DFT results

At the DD-PBE0 on HSE06 geometries level, the (B(Al)–Ca(Al)) defect complex in aluminum nitride (charge 0, spin 1/2, about Cs symmetry, nucleus: Al with 4 N at 1.87 to 1.92 Å, 1.92 Å from the atom with the most spin) shows a quadrupole coupling constant C_Q(²⁷Al) of 5.26 MHz and a site spin magnetisation (Voronoi-cell integration) of 0.002 electrons.
According to r²SCAN+rVV10, the reaction Si-O + H2S → Si-SH + H-O of one molecule with one Si-O bond in Si30C10O55H30 supercell representing OSG (SiCOH) with 1 terminal methyl per 3 Si (for cleavage of one 1.63 Å bond selected for a low transition-state energy, where the attacked Si has 4 O neighbors and the departing O has 2 Si neighbors, with an Si–O–Si angle of 126°) (remark: barely checked against measurements; the glass is a bond-switching model; probably about 0.2 eV too low, to judge by coupled cluster on molecules) has a TS energy (relative to the isolated molecule and bare glass) of 1.22 eV and a ΔE‡ relative to the molecule's lowest minimum beside the bond of 1.66 eV.
At the HSE06 level, interstitial B in α-quartz GeO2 [P3121] (remark: a lower state may be missing; not converged with the cell's size; the host's gap may be too narrow; this method missed its lab check) shows an E_CBM - E(+/−) of 0.48 eV.
According to RPBE, a dangling bond of Si3≡Si• type near the Si(001)/HfSiO4 interface (0.5 Å into the Si from interface 2, the lower (001) face of Si against HfSiO4, total charge 0, reaction: Si• + H2O → Si-OH + H) (remark: one path at one site in one model; the released atom ends up bonded, not free; an end point may not be fully relaxed; the path dips below its start; not checked against measurements) has an initial-state energy on the reaction path, measured from the bare neutral dangling bond and isolated H2O of 0.32 eV.
At the r²SCAN+rVV10 level, the reaction MoCl5 → MoCl4* + Cl* (dissociative adsorption) on bare Cu(100) (1.01 nm² cell) (remark: this method missed its lab check on barriers; the saddle may be that of another motion) shows an E_a (relative to the adsorbed state) of 0.25 eV, an apparent activation energy (TS relative to the separated reactants) of -4.20 eV and an activation energy of the reverse reaction of 0.71 eV.
According to HSE06 on r²SCAN geometries, a Zn atom (bonded to 4 O; 2.18 Å from the defect) at an O vacancy (charge +2; the missing O was bonded to 3 In and 1 Zn; nearest metals Zn at 2.2 Å, In at 2.4 Å, In at 2.5 Å, In at 2.6 Å and In at 3.0 Å) in amorphous 5:1:3 indium-gallium-zinc oxide (remark: such values missed their lab check; a learned potential made the glass) has a ⁶⁷Zn NMR quadrupolar coupling parameter C_Q of 44.4 MHz.
According to r²SCAN+rVV10//rev-vdW-DF2, the reaction Ti(CH3CH(CH3)O)4(g) + 2 SiH3CH3(g) → TiSi2(s) + 4 CH3C(CH3)O(g) + 4 H2(g) + 2 CH4(g) (remark: this method missed its lab check, putting depositions too far uphill) has a reaction energy (electronic) of 5.30 eV, a reaction Gibbs energy at 200 °C with all gaseous species at partial pressures of 1 bar of 0.00 eV, a reaction Gibbs energy at 300 °C with all gaseous species at partial pressures of 1 bar of -0.96 eV and a reaction Gibbs energy at 400 °C with all gaseous species at partial pressures of 1 bar of -1.92 eV.
At the r2SCAN level, the (Al(Ga)–Va(Ga)) defect complex in monoclinic IGZO [P2/m] (cation-ordered structure, total magnetic moment 1 μB for q = 0 and 0 μB for q = -1) (remark: the spin is unsure; one charge is never the lowest (negative U); such values missed their lab check) shows a Franck–Condon energy E_FC in final charge state 0, from the ground-state geometry of initial charge state -1 of 0.69 eV, a Huang–Rhys factor for lattice relaxation after the charge-state change -1 → 0, evaluated in charge state 0 of 27, an effective phonon energy at charge 0, 0/-1 configuration coordinate of 19 meV, a Franck–Condon energy E_FC in final charge state -1, from the ground-state geometry of initial charge state 0 of 1.36 eV, a Huang–Rhys factor for lattice relaxation after the charge-state change 0 → -1, evaluated in charge state -1 of 57 and an effective phonon energy at charge -1, 0/-1 configuration coordinate of 21 meV.
According to PBE0-D3(BJ)//ωB97X-D3(BJ), the gas-phase reaction SiBr4 + (CH3)3CNH2 → SiBr3NHC(CH3)3 + HBr (remark: the same calculation in ωB97M-V missed its lab check on activation energies) has a 298 K activation enthalpy for the singlet channel measured from the separated-reactant asymptote of 28.8 kJ mol⁻¹.
At the RPBE//rev-vdW-DF2 level, the reaction Hf(N(CH3)2)4(NH)* → Hf(N(CH3)2)3(NH)* + N(CH3)2* on Hf/N-terminated HfN(100) (remark: this method puts whole depositions too far uphill) shows a reaction energy for separately adsorbed reactants and products of -0.87 eV.
According to ωB97M-V/SMD//B3LYP-D4, HF2⁻ attack on a SiH2(GeH3)-GeH3 cluster representing SiGe with Si–Ge bond rupture in aqueous medium (2 additional explicit waters, etchant concentration 1 mol/L, associative mechanism, alternative to the lowest-energy path located) (remark: this method missed its lab check; ωB97M-V's barriers for Ge and SiGe are far above those from measured etch rates) has a Δ‡G at 25 °C (greatest increase from the reactants or any preceding local minimum) of 94.5 kJ mol⁻¹.
According to HSE06, H(i) in c-boron nitride (total spin moment of 1 μB in the 0 charge state and 0 μB in the -1 charge state, with a metastable structure in the -1 charge state) has a mass-weighted atomic displacement between the relaxed 0 and -1 charge states of 0.88 amu^½ Å and a maximum ionic displacement between the 0 and -1 charge states of 0.17 Å.
At the r2SCAN level, an O atom (bonded to 3 Ga; 3.12 Å from the defect) (the lower in coupling of 2 such) at an O vacancy (charge +2; the missing O was bonded to 3 Ga; nearest metals Ga at 1.7 Å, Ga at 2.0 Å, Ga at 2.8 Å, Ga at 3.3 Å and Ga at 3.3 Å) in amorphous Ga2O3 (remark: such values missed their lab check; a learned potential made the glass; includes a lasting rearrangement of the glass) shows a C_Q(¹⁷O) of 3.87 MHz and an electric field gradient asymmetry parameter of 0.42.
According to HSE06-D3(BJ)//r²SCAN+rVV10 with a ωB97M-V cluster correction, the etch step I2(g) → I (on the site's neighbour I) + I (on the site's neighbour Si), with the surface's Si-Si (the named bond) parted (the first reaction of I2 near the Si-Si chain bond of (*Si)(*SiH)SiI2; once the site has reacted with 1 HI) on (110) surface of silicon with every outermost atom terminated by a single hydrogen atom (periodic slab with a lateral area of 1.25 nm²) (remark: not checked against measurements) has a pre-reaction adsorption energy (negative = favorable) of -0.51 eV.
At the PBEsol level, the (Co(Ta)–Va(Ta)) defect complex in cubic tantalum [Im-3m] (in the most stable geometry along its diffusion pathway) shows a local magnetic moment on the solute atom of 0.0 μ_B and a defect-induced change in total magnetic moment of 0.0 μ_B.
According to HSE06 ΔSCF on r²SCAN+rVV10 geometries, an N atom (in C8H19MoN2S; bonded to C and Mo; one of 2 alike) of the adsorbed product of the step O-Mo(NtBu)2(NMe2)* + H2S → O-Mo(NtBu)2(SH)* + HNMe2 (earlier: Mo(NtBu)2(NMe2)2 binds at O-H and loses NMe2 as HNMe2) on hydroxylated α-cristobalite SiO2(101) (single silanols, 4.9 OH/nm²) (adsorbed at a surface density of 0.61 × 10¹⁴ per cm²) (remark: not checked against measurements; the product may have lower forms) has a core-level N 1s binding-energy shift (relative to N bonded to C and Mo in gaseous Mo(NtBu)2(NMe2)2) of 0.92 eV.
At the HISS + transition-state theory with a kT/h prefactor level, a-HfO2/a-InGaZn4O7 interface with a nearby oxygen vacancy (0.2 Å into the amorphous HfO2 from interface 1, total charge +2, reaction: H in the O vacancy + H on a nearby anion → the vacancy + H2) (remark: one path at one site in one model; the vacancy has moved by the end; may include a change elsewhere in the stack; not checked against measurements) shows a log10 of the backward rate constant in s⁻¹, including ZPE correction, at 125 °C of -4.3 and a log10 of the backward rate constant in s⁻¹, including ZPE correction, at 400 °C of 2.9.
At the ωB97X-D3(BJ) level, the abstraction RuH2(PF3)4(g) + Cl(g) → RuH(PF3)4(g) + HCl(g) shows a Hirshfeld partial charge on the Ru atom of the first product of -0.03 e, a length of the new chlorine–hydrogen bond in the second reaction product of 1.28 Å, a Mayer bond order of the second product's new chlorine–hydrogen bond of 0.99 and a net charge on Cl in the second product from Hirshfeld population analysis of -0.13 e.
At the ωB97M-V//r²SCAN+rVV10 level, the ligand transfer F* + Zn(acac)2 → acac* + ZnF(acac), which hands acac to a top Li atom (originally bonded to 5 F) on (100) LiF surface (lateral cell area of 1.18 nm²) (remark: r2SCAN+rVV10 missed its lab check on barriers; a higher saddle may lie on the way; crowded by its periodic images; no saddle was found; the ligand ends on another atom) shows an activation energy E_a, referenced to the adsorbed state of 2.72 eV and a maximum energy climb along the path through desorption, from any state to a later one of 2.72 eV.
According to HSE06, the (F(O)–H(i)) defect complex in ordered Hf0.5Zr0.5O2 [Pc] (O site, CN = 1 Hf + 2 Zr, ⟨d⟩ = 2.11 Å, M = 0 μB (q = 0) and 1 μB (q = -1)) (remark: one charge is never the lowest (negative U); the host also self-traps holes; such energies were too low in their lab check) has a vertical emission energy for radiative hole capture at charge state -1 of 4.30 eV.
At the PBE0-D3(BJ) on r²SCAN+rVV10 geometries level, the reaction Ge-Se + NH3 → Ge-NH2 + H-Se of one molecule with one Ge-Se bond in amorphous GeSe2 (lowest found in a search over such bonds) (remark: the same calculation in r2SCAN+rVV10 missed its lab check on reaction energies; a learned potential made the glass) shows a ΔE_r with respect to the isolated gas molecule and the empty glass host (exothermic if < 0) of 0.00 eV.
At the ωB97X-D3(BJ) level, the gas-phase protolysis Rh(Me-amd)(CO)2 + HBr → RhBr(CO)2 + HMe-amd (HMe-amd: N,N'-dimethylacetamidine, Me-amd: N,N'-dimethylacetamidinate) shows a reaction entropy ΔS_r (298 K, 1 bar) of 48.4 J/(mol K) and a reaction zero-point energy change ΔE_ZPE of 12.6 kJ mol⁻¹.
At the r²SCAN+rVV10//rev-vdW-DF2 level, the reaction Al(acac)I2* → AlI2* + acac* on Al/Cu-terminated η2-CuAl(001) (axes b < c < a) (acac: acetylacetonate) (remark: the same calculation in rev-vdW-DF2 missed its lab check) shows a reaction barrier measured from the adsorbed reactant of 0.92 eV and an energy of the activated complex relative to the reactant in the gas phase of -1.60 eV.
At the r²SCAN+rVV10 level, the band of the skeletal bend at N bonded to two C and two Ru (mixed with the antisymmetric Ru-N stretch of N bonded to two C and two Ru; the 2nd highest in wavenumber of 3 such; one mode per cell) at the reacting site before the step NMe2* → MeN=CH2* + H* (earlier: NMe2 is adsorbed alone) on adsorbate-free Ru(0001) (lateral cell size 1.0 nm²) (remark: such values missed their lab check in r2SCAN+rVV10) shows a harmonic frequency ω of 414 1/cm and a harmonic frequency with H replaced by D of 374 1/cm.
According to PBEsol, the band of the antisymmetric N-H stretch of NH2 bonded to two Hf (2 modes per cell) at the reacting site before the step N-H* + MoO2Cl2 → N-MoO2Cl* + HCl on aminated monoclinic-phase HfO2(001) surface with 3.8 nm⁻² bridging NH2 plus 3.8 nm⁻² bridging OH (lateral cell size 1.1 nm²) (remark: such values missed their lab check in r2SCAN+rVV10) has a harmonic freq. (intensity-weighted avg.) of 3483 1/cm.
At the r²SCAN+rVV10//rev-vdW-DF2 level, atomic I adsorbed on Ni/Si-terminated NiSi(111) precovered with 1.9 dmap per nm² (1.54 nm² cell, dmap: 1-dimethylamino-2-propoxide) (remark: the same calculation in rev-vdW-DF2 missed its lab check on clean surfaces; the layer has a lower arrangement that the search missed) shows an energy of adsorption (negative = exothermic) of -3.03 eV.
At the HSE06 level, La on Zr's site next to interstitial H in monoclinic ZrO2 [P21/c] (charge +1, spin 1/2, about C1 symmetry, nucleus: O with 1 O at 2.10 Å and 4 Zr at 2.22 to 2.45 Å, 2.1 Å from the atom with the most spin) (remark: a lower, rearranged state exists) shows a smallest-magnitude principal value of the ¹⁷O hyperfine tensor of -0.21 MHz, an oxygen-17 hyperfine interaction tensor eigenvalue with the middle absolute value of -1.14 MHz, a largest-magnitude principal value of the ¹⁷O hyperfine tensor of -220 MHz and a core correction A_1c to the ¹⁷O Fermi-contact hyperfine coupling of 62.9 MHz.
According to DD-PBE0 on HSE06 geometries, the (N(P)–Va(P)) defect complex in gallium phosphide (charge 0, spin 1/2, about C1 symmetry, nucleus: P with 4 Ga at 2.35 to 2.45 Å, 2.45 Å from the atom with the most spin) (remark: this charge is never the stable one; the isotropic part lacks core polarization) has an isotropic ³¹P hyperfine coupling constant of 149 MHz and an axial hyperfine parameter b of phosphorus-31 (with A∥ = a + 2b) of 18.1 MHz.
According to RPBE ΔSCF on r²SCAN+rVV10 geometries, a Mo atom (bonded to 6 F) of intact adsorbed MoF6 on adsorbate-free Al(111) (adsorbed at a surface density of 0.91 × 10¹⁴ per cm²) (remark: not checked against measurements; at best metastable, as a reacted form is lower; about the mean of a spin-split line; less sure for a transition metal in a compound) has a shift in Mo 3d5/2 core ionisation energy (binding energy plus adsorbate-free surface work function) relative to molybdenum attached to 6 F in MoF6 gas of -9.64 eV.
According to ωB97X-D3(BJ), the TS of the ligand exchange RhF6(g) + SiH2I2(g) → RhF5I(g) + SiH2FI(g) (quartet path, step 2 of 2) has a Rh–F distance (bond broken in the reaction) of 2.54 Å, a Mayer bond order for the rhodium–fluorine bond that undergoes cleavage in the reaction of 0.14, a Si–I distance (bond broken in the reaction) of 4.77 Å, a Mayer bond order for the silicon–iodine bond that undergoes cleavage in the reaction of 0.00, a r(Rh–I) for the bond made in the reaction of 3.39 Å and a MBO of the Rh–I bond that forms in the reaction of 0.23.
According to r²SCAN+rVV10//rev-vdW-DF2, the reaction N2O* → NO* + N* on Mo(110) precovered with 1.7 C6H6 per nm² (1.75 nm² cell) (remark: the same calculation in rev-vdW-DF2 missed its lab check on clean surfaces' barriers; the barrier may be too high, as the path starts above the reactants' lowest state; the layer rearranges into a higher form than its reference, and a lower one may exist; a lower path, on which other bonds change too, may exist; the clean surface's cell may differ in width; the clean surface's value is doubtful) has a change in transition-state energy from the clean surface, with both energies relative to the gas of 0.18 eV.
According to rev-vdW-DF2, the reaction MoH2Cp2(g) + 2 SiH4(g) → MoSi2(s) + CpH(g) + 5/2 C2H2(g) + 9/2 H2(g) (remark: this method missed its lab check, putting depositions too far uphill) has a reaction energy (electronic) of 3.66 eV, a reaction Gibbs energy at 200 °C with all gaseous species at partial pressures of 1 bar of 0.05 eV, a reaction Gibbs energy at 300 °C with all gaseous species at partial pressures of 1 bar of -0.64 eV and a reaction Gibbs energy at 400 °C with all gaseous species at partial pressures of 1 bar of -1.33 eV.